A (100)-oriented surface of tetragonal O₇Sn₂Sr₃ (I4/mmm) (top layer O7Sn2Sr3, then O7Sn2Sr3) was studied in r2SCAN, where its surface energy equals 1.11 J/m2.
A (011̄2)-oriented surface of rhombohedral F₆HfPd (R3̄) (top layer F, then 2 F) was studied in r2SCAN, where its surface energy equals 0.40 J/m2.
Within r2SCAN, a (11̄1)-oriented surface of triclinic As₄O₂₀Zr₃ (P1̄) (top layer O (out of 3 O), then 2 O (out of 3 O) and O) is found to have a surface energy of 0.47 J/m2.
Within r2SCAN, a (110)-oriented surface of α-PbO2-type magnesium fluoride (top layer F, then Mg) is found to have a surface energy of 0.82 J/m2.
Within r2SCAN+rVV10, a (102̄)-oriented surface of monoclinic C₆H₆CuN₈O₄ (P2₁/c) (top layer half a plane of H, then half a plane of H and CH) is found to have a surface energy of 0.19 J/m2.
Within r2SCAN+rVV10, a (001)-oriented surface of monoclinic PS₄V (C2/m) (top layer 2 S, then S) is found to have a surface energy of 0.14 J/m2.
Within r2SCAN, a (110)-oriented surface of orthorhombic Cd₄OS₃ (Pmn2₁) (top layer S, then Cd and S) is found to have a surface energy of 0.48 J/m2.
Within r2SCAN+rVV10, a (010)-oriented surface of beta-rhenium tetrachloride (P2/c) (top layer 2 Cl, then 2 Cl) is found to have a surface energy of 0.15 J/m2.
Within r2SCAN, a (112̄1)-oriented surface of hexagonal B₂Ir₃Tm (P6/mmm) (top layer half a plane of Ir, then TmIr₂B₂) is found to have a surface energy of 1.99 J/m2.
A (110)-oriented surface of half-Heusler AsCoTi (F4̄3m) (top layer AsCoTi, then AsCoTi) was studied in r2SCAN, where its surface energy equals 2.20 J/m2.
Within r2SCAN+U, a (010)-oriented surface of orthorhombic Gd₄Mo₄O₁₁ (Pbam) (top layer Gd, then Gd and 4 O) is found to have a surface energy of 1.43 J/m2.
Within r2SCAN, a (112)-oriented surface of CaBe2Ge2-type Co₂P₂U (top layer Co, then P) is found to have a surface energy of 1.64 J/m2.
A (131)-oriented surface of monoclinic Sc₆SiTe₅ (C2/m) (top layer Sc, then Sc₄SiTe₅) was studied in r2SCAN, where its surface energy equals 0.51 J/m2.
Within r2SCAN, a (131)-oriented surface of orthorhombic LaPtSn₃ (Cmmm) (top layer PtSn₃, then 2 La) is found to have a surface energy of 0.72 J/m2.
Within r2SCAN, the (103) surface of LaRh2Ge2 (I4/mmm) (ending in Rh over Ge) is found to have a surface energy of 1.17 J/m2.
Within r2SCAN, a (100)-oriented surface of tetragonal Se₄Ti₅ (I4/m) (top layer Se, then Ti) is found to have a surface energy of 0.70 J/m2.